formula  space group  theory  low-frequency dielectric constant  experiment
Be2 Cl6 Mg1  C2/m  r2SCAN+rVV10  4.8  -
I2 Pb1  Fm-3m  r2SCAN+rVV10  52.1  I2 Pb1 (hexagonal, P-3m1): static permittivity = 21